Calculated properties

compound	symmetry	system	method	volume [Å³/atom]
AlPt₂Ca₂	Immm, no. 71	uniaxial strain ∥ [001]: +0.75%	r2SCAN	21.4